| Compound | Space group | System | Theory | out-of-plane strain ε$_{⊥}$ for the (001) orientation [%] |
|---|---|---|---|---|
| tetragonal MoB | - | under biaxial strain of -2.4% in the (001) plane | DFT-LDA | 1.790 |
| Y$_{6}$AlC$_{2}$Pb | P4/mmm | under biaxial strain of -3% in the (001) plane | DFT-LDA | 1.108 |
| Cd2ZnSe3 | I-4m2 | +1% biaxial strain in the (001) plane | r2SCAN meta-GGA | -1.323 |
| Zn$_{3}$S$_{2}$Se | I$\bar{4}$m2 | under biaxial strain of -1.5% in the (001) plane | r2SCAN meta-GGA | 1.695 |